DFT results

Within v2-sregTM, alpha-SnO in P4/nmm (-3% uniaxial strain along [110], other dimensions held) is found to have a D(E) averaged from about 0.2 eV below to about 0.2 eV above EF of 0.062 states/eV per atom. Within LDA, AlNiRuTi in F-43m, #216 (keeping the TiFeNiAl lattice) is found to have a D(E) averaged from about 0.2 eV below to about 0.2 eV above EF of 0.676 states/eV per atom, an average Fermi velocity of 3.519 10⁵ m/s and a largest on-site spin moment of 0.000 Bohr magnetons. ordered Hf0.5Zr0.5Mo2 in F-43m, #216 (keeping the HfZrCo4 lattice) was studied in r2SCAN-L, where its D(E) averaged from about 0.2 eV below to about 0.2 eV above EF equals 0.552 states/eV per atom. Si2Se3S in Fmm2 was studied in HSE, where its D(E) averaged from about 0.2 eV below to about 0.2 eV above EF equals 0.108 states/eV per atom.